First-principles data

α-Al2O3 (space group #167), nearest-neighbor C_Al–V_Al pair, charge -1, spin 1/2, about C1 symmetry, nucleus: O with 3 Al at 1.87 to 1.94 Å, with the most spin
functional: DD-PBE0 on HSE06 geometries
isotropic hyperfine interaction with the oxygen-17 nucleus: -58.6 MHz
anisotropic part b of the ¹⁷O hyperfine interaction (A∥ = a_iso + 2b): -127 MHz
¹⁷O quadrupolar coupling constant CQ: -14.0 MHz
spin density integrated over the atom's Voronoi cell: 0.825 electrons

α-quartz SiO2, nearest-neighbor Al_Si–N_O pair, charge 0, spin 1, about C1 symmetry, nucleus: O with 1 Si at 1.58 Å and 1 Al at 1.70 Å, 2.78 Å from the atom with the most spin
functional: PBEsol on HSE06 geometries
isotropic hyperfine interaction with the oxygen-17 nucleus: -3.62 MHz
anisotropic part b of the ¹⁷O hyperfine interaction (A∥ = a_iso + 2b): -3.31 MHz
¹⁷O quadrupolar coupling constant CQ: -3.07 MHz
spin density integrated over the atom's Voronoi cell: 0.042 electrons

monoclinic Ga2O3, nearest-neighbor Al_Ga–O_i pair, charge -1, spin 1/2, on the Ga site with 6 O at a mean 2.00 Å, about C1 symmetry, nucleus: O with 1 Al at 1.81 Å and 2 Ga at 1.88 to 1.93 Å, 2.12 Å from the atom with the most spin
functional: DD-PBE0 on HSE06 geometries
remark: this charge is never the stable one
isotropic hyperfine interaction with the oxygen-17 nucleus: -58.1 MHz
anisotropic part b of the ¹⁷O hyperfine interaction (A∥ = a_iso + 2b): -30.8 MHz
¹⁷O quadrupolar coupling constant CQ: 2.98 MHz
spin density integrated over the atom's Voronoi cell: 0.168 electrons

monoclinic HfO2 (space group #14), nearest-neighbor La_Hf–V_O pair, charge 0, spin 1/2, on the O site with 3 Hf at a mean 2.08 Å, about C1 symmetry, nucleus: O with 4 Hf at 2.15 to 2.29 Å, 2.17 Å from the atom with the most spin
functional: HSE06
isotropic hyperfine interaction with the oxygen-17 nucleus: -19.1 MHz
anisotropic part b of the ¹⁷O hyperfine interaction (A∥ = a_iso + 2b): -5.55 MHz
¹⁷O quadrupolar coupling constant CQ: 0.54 MHz
nuclear quadrupole coupling asymmetry η: 0.46
spin density integrated over the atom's Voronoi cell: 0.087 electrons
integrated s spin density inside the atomic PAW sphere: 0.002 electrons

wurtzite ZnO (space group #186), nearest-neighbor N_O–V_O pair, charge 0, spin 1/2, about Cs symmetry, nucleus: O with 4 Zn at 1.97 to 1.99 Å, 3.78 Å from the atom with the most spin
functional: PBEsol on HSE06 geometries
remark: this charge is never the stable one
isotropic hyperfine interaction with the oxygen-17 nucleus: -17.1 MHz
anisotropic part b of the ¹⁷O hyperfine interaction (A∥ = a_iso + 2b): -3.82 MHz
¹⁷O quadrupolar coupling constant CQ: -0.65 MHz
spin density integrated over the atom's Voronoi cell: 0.027 electrons

alpha-quartz GeO2, B_Ge, charge +1, spin 1, about C1 symmetry, nucleus: O with 1 B at 1.56 Å and 1 Ge at 1.90 Å, with the most spin
functional: PBEsol on HSE06 geometries
remark: a lower, rearranged state exists
isotropic hyperfine interaction with the oxygen-17 nucleus: -10.1 MHz
anisotropic part b of the ¹⁷O hyperfine interaction (A∥ = a_iso + 2b): -39.3 MHz
spin density integrated over the atom's Voronoi cell: 0.630 electrons

periclase (MgO), nearest-neighbor V_Mg–V_O pair, charge -1, spin 1/2, about C4v symmetry, nucleus: O with 5 Mg at 1.99 to 2.06 Å, 4.81 Å from the atom with the most spin, mean of 4 alike
functional: r²SCAN on HSE06 geometries
remark: in a test radical the isotropic part was over 25% off the all-electron value
isotropic hyperfine interaction with the oxygen-17 nucleus: -8.49 MHz
anisotropic part b of the ¹⁷O hyperfine interaction (A∥ = a_iso + 2b): -1.93 MHz

monoclinic InGaZnO4 (space group #10), nearest-neighbor Al_Ga–Zn_Ga pair, Ga and Zn ordered in rows, charge 0, spin 1/2, about Cs symmetry, nucleus: O with 1 Al at 1.84 Å and 2 Zn at 2.09 to 2.10 Å, with the most spin
functional: DD-PBE0 on HSE06 geometries
isotropic hyperfine interaction with the oxygen-17 nucleus: -51.5 MHz
anisotropic part b of the ¹⁷O hyperfine interaction (A∥ = a_iso + 2b): -118 MHz
¹⁷O quadrupolar coupling constant CQ: -12.4 MHz
spin density integrated over the atom's Voronoi cell: 0.765 electrons

monoclinic HfZrO4 (space group #7), N_i, polar orthorhombic phase, Hf and Zr in alternate (001) planes, charge +2, spin 1/2, about C1 symmetry, nucleus: O with 2 Hf at 2.14 to 2.30 Å, 2 Zr at 2.20 to 2.21 Å and 1 N at 2.36 Å, 2.36 Å from the atom with the most spin
functional: r²SCAN on HSE06 geometries
remark: in a test radical the isotropic part was over 25% off the all-electron value
isotropic hyperfine interaction with the oxygen-17 nucleus: -15.1 MHz
anisotropic part b of the ¹⁷O hyperfine interaction (A∥ = a_iso + 2b): -6.72 MHz

tetragonal HfSiO4 (space group #141), N_O, charge 0, spin 1/2, about Cs symmetry, nucleus: O with 1 Si at 1.62 Å and 2 Hf at 2.11 to 2.26 Å, 2.81 Å from the atom with the most spin, mean of 2 alike
functional: DD-PBE0 on HSE06 geometries
isotropic hyperfine interaction with the oxygen-17 nucleus: -2.31 MHz
anisotropic part b of the ¹⁷O hyperfine interaction (A∥ = a_iso + 2b): -2.61 MHz
spin density integrated over the atom's Voronoi cell: 0.013 electrons

monoclinic ZrO2, Fe_Zr, charge -1, spin 5/2, about C1 symmetry, nucleus: O with 3 Zr at 2.14 to 2.30 Å and 1 Fe at 2.17 Å, 2.17 Å from the atom with the most spin
functional: HSE06
isotropic hyperfine interaction with the oxygen-17 nucleus: -8.17 MHz
anisotropic part b of the ¹⁷O hyperfine interaction (A∥ = a_iso + 2b): -2.08 MHz
¹⁷O quadrupolar coupling constant CQ: -1.25 MHz
nuclear quadrupole coupling asymmetry η: 0.61
spin density integrated over the atom's Voronoi cell: 0.070 electrons
integrated s spin density inside the atomic PAW sphere: 0.005 electrons

rutile TiO2 (space group P42/mnm), vacancy of O, charge +1, spin 1/2, about Cs symmetry, nucleus: O with 3 Ti at 1.87 to 2.00 Å, 2.0 Å from the atom with the most spin
functional: HSE06
remark: the defect's images may have set the spin's place; its structure isn't quite that of the measured centre
isotropic hyperfine interaction with the oxygen-17 nucleus: 7.09 MHz
anisotropic part b of the ¹⁷O hyperfine interaction (A∥ = a_iso + 2b): -3.30 MHz
spin density integrated over the atom's Voronoi cell: 0.014 electrons
integrated s spin density inside the atomic PAW sphere: -0.001 electrons
l = 1 component of the spin population in the atom's PAW sphere: -0.010 electrons

rutile SnO2 (space group P42/mnm), F on O's site next to a vacancy of Sn, charge -2, spin 1/2, about C1 symmetry, nucleus: O with 2 Sn at 2.07 to 2.10 Å, with the most spin
functional: HSE06
isotropic hyperfine interaction with the oxygen-17 nucleus: -51.1 MHz
anisotropic part b of the ¹⁷O hyperfine interaction (A∥ = a_iso + 2b): -134 MHz
¹⁷O quadrupolar coupling constant CQ: -14.2 MHz
nuclear quadrupole coupling asymmetry η: 0.69
spin density integrated over the atom's Voronoi cell: 0.915 electrons
integrated s spin density inside the atomic PAW sphere: 0.013 electrons

sinoite (Si2N2O), nearest-neighbor O_N–V_N pair, charge +1, spin 1/2, about C1 symmetry, nucleus: O with 2 Si at 1.70 to 1.71 Å, part of the defect, 4.61 Å from the atom with the most spin
functional: r²SCAN on HSE06 geometries
remark: this charge is never the stable one; in a test radical the isotropic part was over 25% off the all-electron value
isotropic hyperfine interaction with the oxygen-17 nucleus: -34.4 MHz
anisotropic part b of the ¹⁷O hyperfine interaction (A∥ = a_iso + 2b): -3.71 MHz

bixbyite In2O3 (space group Ia-3), interstitial N, charge 0, spin 1/2, about C1 symmetry, nucleus: O with 4 In at 2.14 to 2.25 Å, 2.78 Å from the atom with the most spin
functional: r²SCAN on HSE06 geometries
remark: in a test radical the isotropic part was over 25% off the all-electron value
isotropic hyperfine interaction with the oxygen-17 nucleus: -7.79 MHz
anisotropic part b of the ¹⁷O hyperfine interaction (A∥ = a_iso + 2b): -3.80 MHz